Calculated properties

Task: estimate the r²SCAN+D3(BJ) result for Br7 Ca2 I1 Sr2 (No. 8).
Answer: direction-averaged hole mass mh (harmonic mean) 1.229 m0, highest phonon frequency at q = 0 for the cell used in the calculation 215.7 cm^-1 and enthalpy of mixing ΔH_mix from the P2/m end members SrCaI4 and SrCaBr4 3.176 meV per atom

Task: estimate the PBEsol result for Li2 O4 Pb1 Rb2 (No. 12).
Answer: direction-averaged hole mass mh (harmonic mean) 2.077 m0, VRH shear modulus G 32.30 GPa, aggregate Young's modulus Y (VRH) 82.53 GPa, Hill-averaged Poisson ratio 0.277 and vL (polycrystal) 4.222 km s⁻¹

Q: What does LDA give for Al2 C2 Sr1 (No. 164)?
A: The direction-averaged hole mass mh (harmonic mean) is 0.473 m0.

Q: What does r2SCAN give for Br1 Cl1 Pb3 S2 (No. 8)?
A: The direction-averaged hole mass mh (harmonic mean) is 0.387 m0, the highest phonon frequency at q = 0 for the cell used in the calculation is 238.5 cm^-1 and the enthalpy of mixing ΔH_mix from the C2/m end members Pb3S2Br2 and Pb3S2Cl2 is 1.099 meV per atom.

Q: What does AM05 give for O12 Sb6 W1 (No. 148)?
A: The direction-averaged hole mass mh (harmonic mean) is 1.178 m0.

Task: estimate the r²SCAN+D3(BJ)-ATM result for Al2 B2 Ga1 N5 (No. 8) (remark: doubtful).
Answer: direction-averaged hole mass mh (harmonic mean) 0.809 m0

Task: estimate the r2SCAN result for Au2MgSiTe4 (I-4).
Answer: direction-averaged hole mass mh (harmonic mean) 0.171 m0

Q: What does LDA give for Mg6CdO7 (I4/mmm)?
A: The direction-averaged hole mass mh (harmonic mean) is 0.615 m0.